DFT results

Task: estimate the CCSD(T)//ωB97X-D3(BJ) result for the gas-phase ion-pair formation e⁻ + SnMeI3 → SnMeI2⁺ + I⁻ + e⁻ (remark: not checked against measurements).
Answer: thermochemical threshold energy at 0 K 6.82 eV

Q: What does PBE0-D3(BJ)//ωB97X-D3(BJ) give for the gas-phase dissociative electron attachment e⁻ + Ta(NtBu)H3 → TaH3⁻ + NtBu (remark: not checked against measurements)?
A: The thermochemical threshold energy at 0 K is 5.54 eV.